First-principles data

crystal	symmetry	system	method	remark	result
D022 Al3Nb	-	-	SCAN+rVV10	-	N(E) within ~0.4 eV of EF 0.164 states/eV per atom
Rh3Hf2	I4/mmm	-	PET-OMAD-S (machine-learned potential)	-	formation energy -0.79 eV atom⁻¹
Ga2Pu	P6/mmm	-	vdW-DF-cx	-	total magnetic moment per atom 1.84 μB per atom
Cd2Pd3Ni3	P-6m2	1 + 1 superlattice	HSE03	-	theoretical band gap Eg 0.00 eV
CsHoS2	R-3m	-	HSE06	not the ground state	theoretical band gap Eg 3.01 eV
NiO2	-	2D sheet, two layers, parallel, O over Ni	rVV10	-	electron affinity 7.16 eV
Ni8N	Fm-3m	-	PBEsol	-	formation energy 0.02 eV atom⁻¹
Pd3CuIn	C2/c	-	HSE06	-	mean atomic volume 15.4 A^3/atom